{"formula": "gaseous Mo(CO)5(PH3)⁺", "case": "doublet, cation of: pentacarbonyl(phosphine)molybdenum", "xc": "ωB97X-D3(BJ)", "largest C-Mo-P angle [degrees]": 178}